Simulation summary

- (100)-oriented GaAg2BaGe surface (space group P4/nmm, tetragonal), 9.1 Å slab: HSEsol work function 3.59 eV
- (100)-oriented NiPdFe2 surface (space group I4/mmm, tetragonal), 9.0 Å slab: DFT (PBEsol) work function 4.68 eV
- (110)-oriented ZnZr3O surface (space group Cmcm, orthorhombic), 6.5 Å slab: DFT (r2SCAN) work function 3.47 eV
- AlPSiS, neutral Si antisite on the Al site (SiAl) in a sheet, cell size N_atoms = 48: WC (remark: doubtful) work function 4.15 eV